Q: What does r2SCAN give for monoclinic KNaGe2O5 in P2_1/c?
A: The stabilisation energy of the self-trapped hole relative to the delocalised hole is 1.04 eV and the hole polaron level above the VBM is 2.30 eV.

Q: What does r2SCAN give for orthorhombic BiTa3O9 in Pnma?
A: The stabilisation energy of the self-trapped hole relative to the delocalised hole is 0.58 eV and the hole polaron level above the VBM is 1.64 eV.